DFT results

1. rhombohedral WSSe (No. 160): GFN1-xTB (tight binding) volume 17.7 Å³/atom
2. monoclinic Zn6MoWN8 (No. 6): HSE06@PBE theoretical band gap 3.68 eV
3. hexagonal NbB2, +1.2% (0001) biaxial strain: PBEsol lowest optical phonon at the zone centre (negative if imaginary) 426.8 cm⁻¹
4. rhombohedral Co2PdNi2 (No. 166): LDA magnetic moment 1.01 μB/atom
5. HfTiO4 (P-4m2): SCAN theoretical smallest direct gap 2.773 eV
6. SnGe (Pmma): r²SCAN lowest optical phonon at the zone centre (negative if imaginary) 53.37 cm⁻¹
7. NiCd2Al (Pm): r²SCAN (remark: doubtful: it includes the strain energy of another functional's geometry) formation energy -0.05 eV/atom
8. Ba2SrTi3O9 (Cmmm), at 5 GPa: PBEsol theoretical band gap 1.84 eV
9. rhombohedral LaSb5O12 (No. 166), +1.2% (0001) biaxial strain: PBEsol (remark: doubtful) electron effective mass 1.40 m_e
10. α-GaF3: PET-OMat-S+D3(BJ) (machine-learned potential) shear modulus (Hill average) 42.80 GPa, Young's modulus (Hill average) 96.12 GPa, elastic constant C11 88.30 GPa, elastic constant C12 -14.24 GPa, elastic constant C13 38.81 GPa, elastic constant C33 128.3 GPa
11. monoclinic SnGe3Si2N8 (No. 6), +2.4% [100] uniaxial strain: PBEsol electron effective mass 0.31 m_e
12. NaSr2LaTi4O12 (P-42m), +1.6% biaxial strain in the (001) plane: PBE volume 12.3 Å³/atom